DFT results

Q: What does HSE give for the (100) surface of InGaAs2 in P-4m2 (18.7 Å film)?
A: The calculated band gap is 1.08 eV.
As measured, Ga0.5In0.5As (alloy, F-43m) has a band gap of 0.72 eV (polycrystal, 300 K, direct, n = 5e16 to 2.5e18 cm-3, photoconductivity).

Task: estimate the HSE result for a (110) film of Y4AgAl3 (about 10 Å thick).
Answer: calculated band gap 0.00 eV